Calculated properties

DFT (r2SCAN) predicts that an In atom (bonded to 5 O at 2.04 to 2.38 Å) in amorphous mixed oxide of indium, gallium and zinc in the atomic proportions 2:3:1 (defect-free, quenched sample 5) (remark: such values missed their lab check, which had only other elements; a learned potential made the glass; the sign means little, as η is near 1) has a ¹¹⁵In C_Q of -241 MHz and a ηQ of 0.90. LAK on r2SCAN geometries predicts that an In atom (bonded to 5 O; 2.54 Å from the defect) at interstitial H (charge +1; as a hydroxyl; nearest metals Ga at 2.3 Å, In at 2.5 Å, Ga at 2.8 Å, In at 2.9 Å and Zn at 3.0 Å) in amorphous In-Ga-Zn oxide (In:Ga:Zn = 5:1:3) (remark: such values missed their lab check, which had only other elements; a learned potential made the glass; includes a lasting rearrangement of the glass) has a ¹¹⁵In C_Q of 209 MHz. HSE06 on r2SCAN geometries gives an In atom (bonded to 5 O; 3.53 Å from the defect) at an O vacancy (charge 0; the missing O was bonded to 2 In and 1 Ga; nearest metals Ga at 1.5 Å, In at 1.6 Å, In at 2.3 Å, In at 3.2 Å and In at 3.5 Å) in amorphous mixed oxide of indium, gallium and zinc in the atomic proportions 10:1:1 (remark: such values missed their lab check, which had only other elements; a learned potential made the glass) a ¹¹⁵In C_Q of -230 MHz. LAK on r2SCAN geometries predicts that an In atom (bonded to 5 O; 3.74 Å from the defect) at an O vacancy with one H 4.3 Å away (charge +1; as H on metal; the missing O was bonded to 3 Ga and 1 Zn; the metals nearest to the vacant site are Ga at 2.1 Å, Zn at 2.2 Å, Ga at 2.4 Å, Ga at 2.5 Å and Ga at 3.1 Å) in low-density amorphous structure of InGaZnO₄ at 5.53 grams per cubic centimetre (remark: such values missed their lab check, which had only other elements; a learned potential made the glass; the structure isn't a minimum in HSE06) has a ¹¹⁵In C_Q of 238 MHz. HSE06 on r2SCAN geometries gives an In atom (bonded to 5 O at 2.05 to 2.58 Å) in amorphous In-Zn oxide (In:Zn = 1:1) (defect-free, quenched sample 7) (remark: such values missed their lab check, which had only other elements; a learned potential made the glass) a ¹¹⁵In C_Q of -168 MHz. HSE06 on r2SCAN geometries gives an In atom (bonded to 5 O; 3.74 Å from the defect) (the higher in coupling of 2 such) at an O vacancy holding two H (charge 0; as two H on metals; the missing O was bonded to 2 In and 1 Ga; nearest metals Ga at 1.9 Å, In at 2.0 Å, In at 2.1 Å, In at 3.4 Å and In at 3.8 Å) in amorphous In-Ga-O with In:Ga = 2:1 (remark: such values missed their lab check, which had only other elements; a learned potential made the glass; the structure isn't a minimum in HSE06; includes a lasting rearrangement of the glass; the sign means little, as η is near 1) a ¹¹⁵In C_Q of 378 MHz. HSE06 on r2SCAN geometries gives an In atom (bonded to 5 O; 3.78 Å from the defect) at an O vacancy holding one H (charge -1; as H on metal; the missing O was bonded to 4 In; nearest metals In at 1.7 Å, In at 2.4 Å, In at 2.4 Å, In at 2.8 Å and Zn at 3.4 Å) in amorphous In-Zn-O with In:Zn = 5:1 (remark: such values missed their lab check, which had only other elements; a learned potential made the glass; metals trap two of the electrons, and in HSE06 such forms are almost never as stable as charge +1) a ¹¹⁵In C_Q of -351 MHz. LAK on r2SCAN geometries gives an In atom (bonded to 5 O; 3.69 Å from the defect) at an O vacancy (charge 0; the missing O was bonded to 1 In and 2 Zn; nearest metals Zn at 1.7 Å, In at 1.8 Å, Zn at 2.4 Å, In at 3.5 Å and In at 3.5 Å) in amorphous In-Zn-O with In:Zn = 2:1 (remark: such values missed their lab check, which had only other elements; a learned potential made the glass; includes a lasting rearrangement of the glass) a ¹¹⁵In C_Q of 202 MHz. DFT (r2SCAN) gives an In atom (bonded to 6 O; 3.81 Å from the defect) at interstitial H (charge -1; as H on metal; nearest metals Zn at 1.7 Å, Zn at 2.0 Å, In at 2.0 Å, In at 2.8 Å and Zn at 3.3 Å) in amorphous In-Zn oxide (In:Zn = 1:2) (remark: such values missed their lab check, which had only other elements; a learned potential made the glass; it may ionize in a larger cell; usually not the lowest form at this charge) a ¹¹⁵In C_Q of -123 MHz and a ηQ of 0.86. HSE06 on r2SCAN geometries gives an In atom (bonded to 5 O at 2.05 to 2.20 Å) in amorphous mixed oxide of indium, gallium and zinc in the atomic proportions 1:2:1 (defect-free, quenched sample 6) (remark: such values missed their lab check, which had only other elements; a learned potential made the glass) a ¹¹⁵In C_Q of 354 MHz. HSE06 on r2SCAN geometries gives an In atom (with a share of the trapped electrons; neighbours O at 2.12, 2.14, 2.17, 2.23 and 2.24 Å; nearest metal In at 2.95 Å; 2.17 Å from the defect) at an O vacancy with one H 2.6 Å away (charge -1; as H on metal; the missing O was bonded to 3 In; the metals nearest to the vacant site are In at 1.6 Å, In at 2.2 Å, In at 2.5 Å, In at 2.8 Å and Ga at 3.0 Å) in amorphous In-Ga oxide (In:Ga = 3:1) (remark: such values missed their lab check, which had only other elements; a learned potential made the glass; it may ionize in a larger cell; metals trap two of the electrons, and in HSE06 such forms are almost never as stable as charge +1) a ¹¹⁵In C_Q of -87 MHz and a ηQ of 0.50. LAK on r2SCAN geometries predicts that an In atom (bonded to 5 O; to 6 O without the defect; 3.88 Å from the defect) at an O vacancy holding two H (charge +2; as one H on metal and a hydroxyl; the missing O was bonded to 1 In, 1 Ga and 1 Zn; nearest metals Zn at 1.9 Å, Ga at 1.9 Å, In at 2.3 Å, Ga at 3.3 Å and In at 3.7 Å) in amorphous mixed oxide of indium, gallium and zinc in the atomic proportions 3:2:1 (remark: such values missed their lab check, which had only other elements; a learned potential made the glass) has a ¹¹⁵In C_Q of -157 MHz. LAK on r2SCAN geometries predicts that an In atom (bonded to 5 O; 2.73 Å from the defect) at interstitial H (charge +1; as a hydroxyl; nearest metals Zn at 2.5 Å, Ga at 2.5 Å, Zn at 2.5 Å, In at 2.7 Å and In at 2.7 Å) in amorphous mixed oxide of indium, gallium and zinc in the atomic proportions 2:1:2 (remark: such values missed their lab check, which had only other elements; a learned potential made the glass; includes a lasting rearrangement of the glass) has a ¹¹⁵In C_Q of 147 MHz. DFT (r2SCAN) gives an In atom (bonded to 6 O at 2.10 to 2.28 Å) in amorphous In-Ga-Zn oxide (In:Ga:Zn = 4:1:1) (defect-free, quenched sample 5) (remark: such values missed their lab check, which had only other elements; a learned potential made the glass) a ¹¹⁵In C_Q of -204 MHz and a ηQ of 0.61. DFT (r2SCAN) predicts that an In atom (with a share of the trapped electrons; neighbours O at 2.09, 2.20 and 2.21 Å; nearest metal In at 2.80 Å; 2.71 Å from the defect) at interstitial H (charge -1; as a hydroxyl; nearest metals Ga at 2.3 Å, Ga at 2.6 Å, In at 2.7 Å, Ga at 2.8 Å and Ga at 3.1 Å) in amorphous In-Ga-O with In:Ga = 1:5 (remark: such values missed their lab check, which had only other elements; a learned potential made the glass; metals trap two of the electrons, and in HSE06 such forms are almost never as stable as charge +1) has a ¹¹⁵In C_Q of -308 MHz and a ηQ of 0.30. DFT (r2SCAN) gives an In atom (bonded to 5 O; 2.04 Å from the defect) at an O vacancy with one H 2.7 Å away (charge -1; as H on metal; the missing O was bonded to 1 In and 3 Zn; the metals nearest to the vacant site are Zn at 1.6 Å, Zn at 1.8 Å, In at 2.0 Å, Zn at 2.2 Å and Zn at 3.1 Å) in amorphous mixed oxide of indium, gallium and zinc in the atomic proportions 5:1:6 (remark: such values missed their lab check, which had only other elements; a learned potential made the glass; it may ionize in a larger cell; metals trap two of the electrons, and in HSE06 such forms are almost never as stable as charge +1) a ¹¹⁵In C_Q of 256 MHz and a ηQ of 0.78. DFT (r2SCAN) gives an In atom (with a share of the trapped electrons; neighbours O at 2.06, 2.28, 2.43 and 2.48 Å; nearest metal Ga at 2.70 Å; 1.53 Å from the defect) at an O vacancy (charge 0; the missing O was bonded to 1 In and 2 Ga; nearest metals Ga at 1.5 Å, In at 1.5 Å, Ga at 2.5 Å, Ga at 3.3 Å and In at 3.4 Å) in amorphous In-Ga-O with In:Ga = 1:2 (remark: such values missed their lab check, which had only other elements; a learned potential made the glass) a ¹¹⁵In C_Q of -383 MHz and a ηQ of 0.59. LAK on r2SCAN geometries predicts that an In atom (bonded to 6 O; 3.56 Å from the defect) at an O vacancy holding one H (charge -1; as H on metal; the missing O was bonded to 1 In and 3 Ga; nearest metals In at 1.5 Å, Ga at 1.7 Å, Ga at 2.1 Å, Ga at 2.7 Å and Ga at 3.0 Å) in amorphous In-Ga-O with In:Ga = 1:1 (remark: such values missed their lab check, which had only other elements; a learned potential made the glass; metals trap two of the electrons, and in HSE06 such forms are almost never as stable as charge +1; includes a lasting rearrangement of the glass) has a ¹¹⁵In C_Q of 170 MHz. HSE06 on r2SCAN geometries predicts that an In atom (bonded to 7 O; to 6 O without the defect; 3.71 Å from the defect) at an O vacancy holding one H (charge -1; as H on metal; the missing O was bonded to 1 Ga and 3 Zn; nearest metals Ga at 1.8 Å, Zn at 1.9 Å, Zn at 2.5 Å, Zn at 2.9 Å and Zn at 3.3 Å) in amorphous mixed oxide of indium, gallium and zinc in the atomic proportions 2:1:3 (remark: such values missed their lab check, which had only other elements; a learned potential made the glass; it may ionize in a larger cell; metals trap two of the electrons, and in HSE06 such forms are almost never as stable as charge +1) has a ¹¹⁵In C_Q of 174 MHz. HSE06 on r2SCAN geometries predicts that an In atom (bonded to 5 O; 2.85 Å from the defect) at interstitial H (charge -1; as a hydroxyl; nearest metals In at 2.6 Å, Zn at 2.8 Å, In at 2.8 Å, In at 2.9 Å and In at 3.0 Å) in amorphous mixed oxide of indium, gallium and zinc in the atomic proportions 3:1:1 (remark: such values missed their lab check, which had only other elements; a learned potential made the glass; it may ionize in a larger cell; metals trap two of the electrons, and in HSE06 such forms are almost never as stable as charge +1; includes a lasting rearrangement of the glass) has a ¹¹⁵In C_Q of -319 MHz.